Calculated properties

monoclinic RbBiGeS4 (P2_1/c) by r²SCAN → ΔHf -0.76 eV per atom
tetragonal Co2GaAl(110) (P4/mmm) by r²SCAN → WF 4.92 eV
orthorhombic Hg2CdTeSe2 (Cmc2_1), Cd vacancy by the study of a defect in HSE06 (with r2SCAN+rVV10's lattice and size correction) → HSE06 donor ionization energy 0.15 eV, HSE06 defect acceptor level above the VBM 0.45 eV, HSE06-calculated depth ΔE of the deepest defect level from the closer of Ec and Ev 0.15 eV
Sc4MgRh (F-43m) by r²SCAN (remark: the magnetic order is undecided) → magnetic moment per atom 0.13 μB per atom